crystal & space group & method & enthalpy of formation [eV per atom] \\
\hline
Sr$_{3}$GeO & #62 & r²SCAN+rVV10 & -1.6 \\
ScMnCo$_{2}$Ge$_{2}$ & #31 & r²SCAN & -0.4 \\